a-GaZnO (Ga:Zn = 1:1), Zn atom (bonded to 4 O; 2.89 Å from the defect) at an O vacancy (charge 0; the missing O was bonded to 1 Ga and 2 Zn; nearest metals Ga at 1.5 Å, Zn at 1.6 Å, Zn at 1.8 Å, Zn at 2.9 Å and Zn at 3.8 Å) | LAK on r2SCAN geometries (remark: such values missed their lab check; a learned potential made the glass) | ⁶⁷Zn quadrupolar coupling constant C_Q 27.5 MHz
amorphous Ga-Zn oxide (Ga:Zn = 1:5), Zn atom (bonded to 4 O; 2.57 Å from the defect) at an O vacancy (charge +2; the missing O was bonded to 4 Zn; nearest metals Zn at 2.3 Å, Zn at 2.4 Å, Zn at 2.6 Å, Zn at 3.3 Å and Zn at 3.4 Å) | DFT-r2SCAN (remark: such values missed their lab check; a learned potential made the glass) | ⁶⁷Zn quadrupolar coupling constant C_Q 35.1 MHz | EFG tensor asymmetry 0.49
amorphous In-Zn oxide (In:Zn = 1:5), Zn atom (bonded to 4 O; 3.60 Å from the defect) at interstitial H (charge -1; as H on metal; nearest metals Zn at 1.7 Å, Zn at 1.7 Å, Zn at 2.6 Å, In at 2.6 Å and In at 3.3 Å) | LAK on r2SCAN geometries (remark: such values missed their lab check; a learned potential made the glass; usually not the lowest form at this charge; the sign means little, as η is near 1) | ⁶⁷Zn quadrupolar coupling constant C_Q -15.0 MHz
amorphous mixed oxide of indium, gallium and zinc in the atomic proportions 5:1:6, Zn atom (bonded to 4 O at 1.90 to 2.19 Å), defect-free, quenched sample 5 | HSE06 on r2SCAN geometries (remark: such values missed their lab check; a learned potential made the glass; the sign means little, as η is near 1) | ⁶⁷Zn quadrupolar coupling constant C_Q -27.1 MHz